Calculated properties

- GaGeHSr (P3m1), p-type conduction: r²SCAN + spin-orbit coupling (remark: The undoped crystal's own electrons and holes change the coefficient by 10 μV/K or more up to 10¹⁸ per cm³ at 900 K, and the second set's often at heavier doping and lower temperature too. Those values hang on the gap, and on giving electrons and holes the same relaxation time. r2SCAN usually makes a gap too narrow. HSE06 gives these bands a gap of 0.97 eV) Seebeck coefficient at 600 K (doping 1e+18 per cm³) 524 μV/K, Seebeck coefficient at 600 K (doping 1e+19 per cm³) 332 μV/K, Seebeck coefficient at 600 K (doping 1e+20 per cm³) 165 μV/K, Seebeck coefficient at 600 K (doping 1e+21 per cm³) 65 μV/K